PBEsol ΔSCF on r2SCAN+rVV10 geometries predicts that a surface Al atom (bonded to 3 O, and to C of the adsorbate; 0.6 Å above the adsorbate-free surface's top heavy atom; one of 2 alike) beside reacted AlEt3 (split into C2H5Al (on O) and 2 × C2H5 (on Al)) on bare α-Al<sub>2</sub>O<sub>3</sub> (0001) substrate (areal coverage of 0.73 per square nanometer) (remark: its lab check passed, but had no case like this; other products may be lower) has a core-level Al 2p3/2 binding-energy shift (relative to the substrate's own line) of -1.07 eV.